Task: estimate the HSE06 hybrid DFT result for Pb$_3$Sn$_2$Se$_4$Te in R3m.
Answer: lattice constant a 4.364 Å, lattice constant c 53.89 Å, density 7.301 g/cm³, mean distance to the nearest neighbour 3.019 Å and shortest distance between two atoms 2.961 Å

Q: What does r2SCAN meta-GGA give for Hg substituting for In in delafossite AgInO2 in R-3m (1 in 7)?
A: The lattice constant a is 3.306 Å, the lattice constant c is 18.93 Å, the mean distance from the doped site to its 6 nearest neighbours is 2.342 Å and the change in volume per atom is 1.252 %.

Q: What does HSEsol give for Au at the Ni position (site 2 of 2) in Ni$_6$InSn in P-6m2 (sublattice concentration 1/18)?
A: The density of states within about 0.4 eV of the Fermi level is 0.441 states/eV per atom.

Task: estimate the r2SCAN meta-GGA result for Zr$_2$S$_3$ in R-3.
Answer: volume 21.1 Å³ per atom

Q: What does HSE06 hybrid DFT give for a (110) slab of TaPtCuZn in F-43m (17.4 Å thin film)?
A: The work function is 4.62 eV.

Task: estimate the HISS result for a (100) slab of YCu$_4$Zn$_2$ in I4/mmm (12.7 Å thin film) (remark: doubtful: it includes the strain energy of another functional's geometry).
Answer: surface energy 1.38 J/m²

Task: estimate the r2SCAN meta-GGA result for Zr4C2N in Cmmm.
Answer: calculated band gap 0.00 eV

Q: What does HISS give for a sheet of CoO8Cl2 in R-3 (2 layers)?
A: The net magnetic moment is 0.27 μB per atom.

Task: estimate the r2SCAN meta-GGA result for a slab cut parallel to the (100) plane of Ba$_3$Sr$_2$Pt (~9 Å thick, indexed on the ordered crystal's axes, outermost Ba replaced by La).
Answer: density of states within about 0.2 eV of the Fermi level 1.442 states/eV per atom

Task: estimate the HSE06 hybrid DFT result for a (101) slab of VWSn in I4/mmm (9.4 Å thin film) (remark: doubtful: it includes the strain energy of another functional's geometry).
Answer: surface energy 2.13 J/m²

Task: estimate the HSEsol result for a (110) slab of Cs$_2$ZrCl$_4$Br$_2$ in C2/m (12.7 Å thin film) (remark: doubtful: it includes the strain energy of another functional's geometry).
Answer: surface energy 0.10 J/m²

Q: What does r2SCAN+D3(BJ) give for a nanosheet of Sr$_2$FeO$_3$Br in P4/nmm (2 layers thick)?
A: The density of states within about 0.2 eV of the Fermi level is 0.072 states/eV per atom, the spin polarisation near the Fermi level is -14.98 % and the largest spin moment on one atom is 3.995 μB.